Calculated properties

crystal & case & functional & d$_{⊥}$ from the sheet mid-plane [angstrom] & Q$_{B}$(Sb) [e] & closest Sb–Sn distance [angstrom] & sheet distortion energy (E$_{dist}$) [eV] \\
\hline
single Sb atom on freestanding pristine monolayer SnS$_{2}$ in the 1T phase & at the transition state for passing through & r²SCAN+rVV10 & 0.02 & 0.61 & 2.76 & 4.35 \\